* KLiTaNbO6 in R3: GGA-PBE me* 0.88 m₀